* ZnLaCa (110) surface (space group I4mm), 10.2 Å film: r2SCAN+SOC near-Fermi-level density of states (DOS, window half-width ≈ 0.2 eV) 1.057 states/eV per atom
* Al2Pt5Y (space group I4/mmm): BEEF-vdW near-Fermi-level density of states (DOS, window half-width ≈ 0.2 eV) 0.222 states/eV per atom